Simulation summary

## Na3AgO2 (space group Ibam), wavelength: 248, thickness: 2000, diameter: 50, bias: 3, gap: HSE06, bands: semilocal
a photodiode's simulation (drift-diffusion, with HSE06's gap and AMSET on r2SCAN's bands) results
photodiode bandwidth: 1.80 GHz
quantum efficiency at 248 nm: 100 %
bandwidth-efficiency product: 1.80 GHz
saturation current density: 60.1 A/cm²

## hexaindium heptasulfide (space group P2_1/m, No. 11)
a photodiode's simulation (drift-diffusion, with HSE06's gap and carriers and r2SCAN's spectrum) results
photodiode bandwidth: 1.90 GHz
bandwidth-efficiency product: 1.69 GHz
saturation current density: 663.0 A/cm²
quantum efficiency at 850 nm: 89 %

## half-Heusler ScRhTe, wavelength: 355, thickness: 2000, diameter: 50, bias: 3, gap: HSE06, bands: hse06
a photodiode's simulation (drift-diffusion, with HSE06's gap and carriers and r2SCAN's spectrum) results
photodiode bandwidth: 8.04 GHz
quantum efficiency at 355 nm: 100 %
bandwidth-efficiency product: 8.04 GHz
saturation current density: 543.3 A/cm²

## Ca2HfO4 (space group Pbca, No. 61)
a photodiode's simulation (drift-diffusion, with HSE06's gap and AMSET on r2SCAN's bands) results
photodiode bandwidth: 2.06 GHz
bandwidth-efficiency product: 2.06 GHz
saturation current density: 421.2 A/cm²
quantum efficiency at 193 nm: 100 %

## Zn2TeO5 (space group C2/c)
a photodiode's simulation (drift-diffusion, with HSE06's gap and AMSET on r2SCAN's bands) results
photodiode bandwidth: 11.35 GHz
bandwidth-efficiency product: 11.35 GHz
saturation current density: 1373.9 A/cm²
quantum efficiency at 193 nm: 100 %

## Na2ZnSi3O8 (space group P2_1, No. 4)
a photodiode's simulation (drift-diffusion, with HSE06's gap and AMSET on r2SCAN's bands) results
photodiode bandwidth: 1.70 GHz
bandwidth-efficiency product: 1.69 GHz
saturation current density: 143.1 A/cm²
quantum efficiency at 193 nm: 99 %

## wurtz-stannite AgCd2GaS4, wavelength: 513, thickness: 500, diameter: 20, bias: 1.2, gap: HSE06, bands: semilocal
a photodiode's simulation (drift-diffusion, with HSE06's gap and AMSET on r2SCAN's bands) results
photodiode bandwidth: 14.84 GHz
quantum efficiency at 513 nm: 76 %
bandwidth-efficiency product: 11.27 GHz
saturation current density: 3883.1 A/cm²

## NaAsS2 (space group P2_1/c, No. 14)
a photodiode's simulation (drift-diffusion, with HSE06's gap and AMSET on r2SCAN's bands) results
remark: for evenly absorbed light, since the calculation absorbs none
photodiode bandwidth: 1.08 GHz
saturation current density: 167.3 A/cm²

## KSb2Se4 (space group P-1, No. 2)
a photodiode's simulation (drift-diffusion, with HSE06's gap and carriers and r2SCAN+rVV10's spectrum) results
remark: for evenly absorbed light, since the calculation absorbs none
photodiode bandwidth: 5.49 GHz
saturation current density: 4219.3 A/cm²

## gallium(II) sulfide (space group R-3m, No. 166)
a photodiode's simulation (drift-diffusion, with HSE06's gap and AMSET on r2SCAN's bands) results
remark: for evenly absorbed light, since the calculation absorbs none
photodiode bandwidth: 23.53 GHz
saturation current density: 5650.8 A/cm²

## CaBiSe2Br (space group C2/m, No. 12)
a photodiode's simulation (drift-diffusion, with HSE06's gap and AMSET on r2SCAN's bands) results
photodiode bandwidth: 0.83 GHz
bandwidth-efficiency product: 0.83 GHz
saturation current density: 88.6 A/cm²
quantum efficiency at 355 nm: 100 %

## Sc4C3 (space group I-43d, No. 220), wavelength: 850, thickness: 800, diameter: 10, bias: 2.8, gap: HSE06, bands: hse06, electron mobility: 120
a photodiode's simulation (drift-diffusion from r2SCAN+rVV10 and HSE06, with an input set by hand) results
remark: with an input set by hand
photodiode bandwidth: 46.78 GHz
quantum efficiency at 850 nm: 100 %
bandwidth-efficiency product: 46.686 GHz
saturation current density: 29837.5 A/cm²

## Ba2YAg5Se6 (space group C2/m, No. 12)
a photodiode's simulation (drift-diffusion, with HSE06's gap and AMSET on r2SCAN's bands) results
photodiode bandwidth: 1.28 GHz
bandwidth-efficiency product: 1.28 GHz
saturation current density: 111.5 A/cm²
quantum efficiency at 355 nm: 100 %

## defect chalcopyrite HgIn2Te4, wavelength: 670, thickness: 2500, diameter: 30, bias: 5, gap: HSE06, bands: semilocal, electron mobility: 350, hole mobility: 50, permittivity: 12.3, shift: 0.4
a photodiode's simulation (drift-diffusion from r2SCAN+rVV10 and HSE06, with an input set by hand) results
remark: with an input set by hand
photodiode bandwidth: 9.58 GHz
quantum efficiency at 670 nm: 100 %
bandwidth-efficiency product: 9.57 GHz
saturation current density: 975.9 A/cm²

## ZnInAlTe4 (space group P2/m)
a photodiode's simulation (drift-diffusion, with HSE06's gap and carriers and r2SCAN+rVV10's spectrum) results
photodiode bandwidth: 2.72 GHz
bandwidth-efficiency product: 0.12 GHz
saturation current density: 546.7 A/cm²
quantum efficiency at 980 nm: 4 %

## BiSbS3 (space group Pnma)
a photodiode's simulation (drift-diffusion, with HSE06's gap and carriers and r2SCAN's spectrum) results
remark: for evenly absorbed light, since the calculation absorbs none
photodiode bandwidth: 0.79 GHz
saturation current density: 821.2 A/cm²

## K2PbO3 (space group Cmc21)
a photodiode's simulation (drift-diffusion, with HSE06's gap and AMSET on r2SCAN's bands) results
photodiode bandwidth: 1.28 GHz
bandwidth-efficiency product: 1.28 GHz
saturation current density: 59.8 A/cm²
quantum efficiency at 193 nm: 100 %

## germanium diselenide (space group Fdd2, No. 43)
a photodiode's simulation (drift-diffusion, with HSE06's gap and AMSET on r2SCAN's bands) results
photodiode bandwidth: 1.96 GHz
bandwidth-efficiency product: 1.45 GHz
saturation current density: 865.3 A/cm²

## Zn2AlO2N (space group Cmc2_1, No. 36)
a photodiode's simulation (drift-diffusion, with HSE06's gap and AMSET on r2SCAN's bands) results
remark: for evenly absorbed light, since the calculation absorbs none
photodiode bandwidth: 20.16 GHz
saturation current density: 5535.6 A/cm²

## Ba2CuO2Cl (space group R-3m, No. 166), wavelength: 248, thickness: 2000, diameter: 80, bias: 5, gap: HSE06, bands: semilocal, electron mobility: 11, permittivity: 11
a photodiode's simulation (drift-diffusion from r2SCAN and HSE06, with an input set by hand) results
remark: with an input set by hand
photodiode bandwidth: 0.95 GHz
quantum efficiency at 248 nm: 100 %
bandwidth-efficiency product: 0.95 GHz
saturation current density: 80.2 A/cm²

## InAsSe (space group C2/m, No. 12), wavelength: 850, thickness: 600, diameter: 5, bias: 1.2, gap: HSE06, bands: hse06
a photodiode's simulation (drift-diffusion, with HSE06's gap and carriers and r2SCAN+rVV10's spectrum) results
photodiode bandwidth: 33.40 GHz
quantum efficiency at 850 nm: 85 %
bandwidth-efficiency product: 28.30 GHz
saturation current density: 11525.2 A/cm²

## HgBeS2 (space group Pna2_1, No. 33), wavelength: 355, thickness: 2000, diameter: 50, bias: 3, gap: HSE06, bands: semilocal
a photodiode's simulation (drift-diffusion, with HSE06's gap and AMSET on r2SCAN's bands) results
photodiode bandwidth: 4.42 GHz
quantum efficiency at 355 nm: 100 %
bandwidth-efficiency product: 4.42 GHz
saturation current density: 299.7 A/cm²

## Sr3Ga3N5 (space group P-1), wavelength: 470, thickness: 400, diameter: 20, bias: 0.8, gap: HSE06, bands: semilocal
a photodiode's simulation (drift-diffusion, with HSE06's gap and AMSET on r2SCAN's bands) results
photodiode bandwidth: 10.02 GHz
quantum efficiency at 470 nm: 27 %
bandwidth-efficiency product: 2.66 GHz
saturation current density: 4336.0 A/cm²

## NaAgO (space group I4/mmm, No. 139)
a photodiode's simulation (drift-diffusion, with HSE06's gap and AMSET on r2SCAN's bands) results
photodiode bandwidth: 2.67 GHz
bandwidth-efficiency product: 2.67 GHz
saturation current density: 79.9 A/cm²
quantum efficiency at 248 nm: 100 %

## SnIrSe (space group P21/c), wavelength: 850, thickness: 800, diameter: 10, bias: 2.8, gap: HSE06, bands: hse06, shift: 0.19
a photodiode's simulation (drift-diffusion from r2SCAN and HSE06, with an input set by hand) results
remark: with an input set by hand
photodiode bandwidth: 14.93 GHz
quantum efficiency at 850 nm: 93 %
bandwidth-efficiency product: 13.85 GHz
saturation current density: 9432.3 A/cm²

## MgAl6O10 (space group Cm, No. 8), wavelength: 193, thickness: 2000, diameter: 80, bias: 5, gap: HSE06, bands: semilocal, hole mobility: 3.9
a photodiode's simulation (drift-diffusion from r2SCAN and HSE06, with an input set by hand) results
remark: with an input set by hand
photodiode bandwidth: 0.88 GHz
quantum efficiency at 193 nm: 80 %
bandwidth-efficiency product: 0.71 GHz
saturation current density: 278.3 A/cm²

## rhombohedral C60 polymer (carbon)
a photodiode's simulation (drift-diffusion, with HSE06's gap and carriers and r2SCAN+rVV10's spectrum) results
photodiode bandwidth: 34.30 GHz
bandwidth-efficiency product: 0.066 GHz
saturation current density: 7772.1 A/cm²
quantum efficiency at 850 nm: 0.00 %

## YBiSe3 (space group R3m, No. 160)
a photodiode's simulation (drift-diffusion, with HSE06's gap and carriers and r2SCAN+rVV10's spectrum) results
photodiode bandwidth: 2.01 GHz
bandwidth-efficiency product: 2.01 GHz
saturation current density: 310.2 A/cm²
quantum efficiency at 850 nm: 100 %

## Ba7B4S13 (space group C2/c)
a photodiode's simulation (drift-diffusion, with HSE06's gap and AMSET on r2SCAN's bands) results
photodiode bandwidth: 0.03 GHz
bandwidth-efficiency product: 0.01 GHz
saturation current density: 6.4 A/cm²
quantum efficiency at 355 nm: 32 %

## Cu2MgO4 (space group I4_1/amd, No. 141)
a photodiode's simulation (drift-diffusion, with HSE06's gap and AMSET on r2SCAN+U's bands) results
remark: for evenly absorbed light, since the calculation absorbs none
photodiode bandwidth: 0.33 GHz
saturation current density: 58.0 A/cm²

## Cu2InGaTe4 (space group I-4, No. 82)
a photodiode's simulation (drift-diffusion, with HSE06's gap and AMSET on r2SCAN's bands) results
photodiode bandwidth: 9.76 GHz
bandwidth-efficiency product: 9.76 GHz
saturation current density: 1411.9 A/cm²
quantum efficiency at 355 nm: 100 %

## AlGeO3 (space group P-31m, No. 162), wavelength: 213, thickness: 1200, diameter: 40, bias: 3, gap: HSE06, bands: semilocal, electron mobility: 60
a photodiode's simulation (drift-diffusion from r2SCAN and HSE06, with an input set by hand) results
remark: with an input set by hand
photodiode bandwidth: 11.83 GHz
quantum efficiency at 213 nm: 100 %
bandwidth-efficiency product: 11.82 GHz
saturation current density: 1332.5 A/cm²